Computed values

[r2SCAN+SOC] Pd6Pt2V [Fmmm], Cu atom occupying a Pt lattice site, 1/6 substitution (remark: doubtful: it includes the strain energy of another functional's geometry): energy of substitution = -0.03 eV